With DFT (r2SCAN), we obtain for MgCdZnTeSe2 in C2, monoclinic a density of 4.839 g/cm³, a mean distance to the nearest neighbour of 2.574 Å, a lattice constant a of 6.050 Å, a lattice constant b of 18.26 Å, a lattice constant c of 6.060 Å and a β of the conventional cell of 90.08 °.
With DFT (r2SCAN), we obtain for CdTa2O6 (cadmium metatantalate) in C2/m, monoclinic a density of 7.890 g/cm³, a mean distance to the nearest neighbour of 1.912 Å, a lattice constant a of 9.972 Å, a lattice constant b of 3.792 Å, a lattice constant c of 7.053 Å and a β of the conventional cell of 115.8 °.
Calculations on Ta4As5P3 in P1, triclinic with DFT (r2SCAN) yield a density of 9.560 g/cm³, a mean distance to the nearest neighbour of 2.526 Å, a lattice constant a of 4.897 Å, a lattice constant b of 6.756 Å, a lattice constant c of 6.916 Å and a mean distance from As to its 5 nearest neighbours of 2.674 Å.
With DFT (r2SCAN), we obtain for AgAlS2 in P-4m2 a density of 3.910 g/cm³, a mean distance to the nearest neighbour of 2.341 Å, a lattice constant a of 3.727 Å, a lattice constant c of 6.084 Å and a mean distance from the S site to its 4 nearest neighbours of 2.412 Å. As measured, AgAlS2 (chalcopyrite, I-42d) has a density of 3.94 g/cm³.
With DFT (r2SCAN), we obtain for GeO2 (germanium dioxide) in Pbca, orthorhombic a density of 5.995 g/cm³, a mean distance to the nearest neighbour of 1.869 Å, a lattice constant a of 4.982 Å, a lattice constant b of 8.787 Å, a lattice constant c of 5.296 Å and a mean distance from the Ge site to its 6 nearest neighbours of 1.888 Å. Measurements on GeO2 (phase not stated) find a density of 4.228 g/cm³ (given as specific gravity).
With DFT-PBEsol, we obtain for MoSe2 in Pa-3 a density of 7.115 g/cm³, a mean distance to the nearest neighbour of 2.556 Å, a lattice constant a of 6.189 Å and a mean distance from Mo to its 6 nearest neighbours of 2.556 Å. As measured, MoSe2 (P63/mmc) has a density of 6.9 g/cm³.
With hybrid DFT (HSE06), we obtain for Rb3AgBr2 in I4/mmm, tetragonal a density of 3.213 g/cm³, a mean distance to the nearest neighbour of 3.494 Å, a lattice constant a of 5.032 Å, a lattice constant c of 21.39 Å and a mean distance from the Rb site to its 6 nearest neighbours of 3.561 Å.
With DFT (r2SCAN), we obtain for WTiSiGe3 in Amm2, orthorhombic a density of 8.838 g/cm³, a mean distance to the nearest neighbour of 2.684 Å, a lattice constant a of 4.656 Å, a lattice constant b of 4.687 Å, a lattice constant c of 8.226 Å and a mean distance from the Ti site to its 10 nearest neighbours of 2.709 Å.
Calculations on AuSi2P3 in Imm2 with DFT (r2SCAN) yield a density of 5.012 g/cm³, a mean distance to the nearest neighbour of 2.258 Å, a lattice constant a of 3.730 Å, a lattice constant b of 11.24 Å, a lattice constant c of 5.468 Å and a mean distance from the Au site to its 4 nearest neighbours of 2.420 Å.
Calculations on Ag2ZnGeTe2Se2 in P1, triclinic with DFT (r2SCAN) yield a density of 5.775 g/cm³, a mean distance to the nearest neighbour of 2.525 Å, a lattice constant a of 6.177 Å, a lattice constant b of 6.182 Å, a lattice constant c of 7.149 Å and a mean distance from the Ag site to its 4 nearest neighbours of 2.723 Å.
Calculations on BaMg2As2 in Fddd, orthorhombic with DFT (r2SCAN) yield a density of 4.072 g/cm³, a mean distance to the nearest neighbour of 2.748 Å, a lattice constant a of 8.700 Å, a lattice constant b of 11.04 Å, a lattice constant c of 11.40 Å and a shortest distance from Mg to another atom of 2.613 Å.
Calculations on TiMoNbC3 in C2, monoclinic with DFT (r2SCAN) yield a density of 7.161 g/cm³, a mean distance to the nearest neighbour of 2.175 Å and a mean distance from Mo to its 6 nearest neighbours of 2.200 Å.